| crystal | space group | case | functional | valence band maximum below the vacuum level [eV] |
|---|---|---|---|---|
| VSe<sub>2</sub>H | - | neutral vacancy on the H sublattice in a sheet, 48 atoms per supercell | HISS | 6.61 |
| (101) TlSe-type TlInTe<sub>2</sub> surface | #140 | 8.1 Å thick film | DFT (LDA) | 4.95 |